Computed values

At the r2SCAN + Landauer transport level, H at the Σ11(332)[1-10] STGB in bcc Mo (solute in interstitial positions, 1.07 per nm² of boundary area) (remark: this method missed its lab check on pure metals' clean boundaries; may not be converged) shows an impurity-induced excess boundary resistance (resistance × area) of -0.002 fΩ m², a specific resistance of 0.913 fΩ m², a mean electron reflectance of 52.3 % and an area-normalized Landauer conductance of 0.5735 ×10¹⁵ S/m².
At the LAK + Landauer transport level, an C guest atom in an interstitial hole of the asymmetric 64° (8 -9 1 12)/(3 2 -5 -18) grain boundary of A3 (hcp) Ru (site 78 of 106, sorted from most to least stable with an ML potential, 0.8 solute atoms nm⁻²) (remark: the same calculation in r2SCAN missed its lab check on pure metals' clean boundaries; it moved off that site as it relaxed) shows an impurity-induced excess boundary resistance (resistance × area) of 0.056 fΩ m², a specific resistance of 0.754 fΩ m², a mean electron reflectance with the (8 -9 1 12) grain as the incident side of 55.7 %, a mean electron reflectance with the (3 2 -5 -18) grain as the incident side of 57.6 % and an area-normalized Landauer conductance of 0.7509 ×10¹⁵ S/m².